DFT results

- gaseous CF2⁻, doublet, anion of: difluorocarbene: ωB97X-D3(BJ) Hirshfeld charge on C -0.47 e, Hirshfeld (stockholder) charge of each F atom -0.27 e, Hirshfeld spin population on the C atom 0.81, Hirshfeld spin population ρ_spin of each F 0.09
- the third transition state in the aqueous cleavage of the Ge-O bond of Ge(OH)3-OGeH3 (a cluster model of GeO2) by HF2⁻, 3 further explicit waters, etchant at 1 mol/L, associative path; at this point: Ge-O breaks: B3LYP-D4/C-PCM Ge–O distance to the leaving group 2.782 Å, magnitude of the imaginary wavenumber 65 1/cm
- [1-100]-tilt (11-21) symmetric grain boundary in hexagonal close-packed zirconium: RPBE (remark: not checked against measurements) work of separation per unit area 2.98 J/m2
- the reaction CH2C(CH)O* + O* → CH2C(C)O* + OH* on Rh(111): harmonic transition-state theory on RPBE//rev-vdW-DF2 log10 of the site-normalized forward rate constant in s⁻¹ at unit coverages, 200 °C 0.0, log10 of the site-normalized forward rate constant in s⁻¹ at unit coverages, 300 °C 2.3, log10 of the site-normalized forward rate constant in s⁻¹ at unit coverages, 400 °C 3.9, log10(k_rev/s⁻¹) at 300 °C, per site at unit coverages 4.3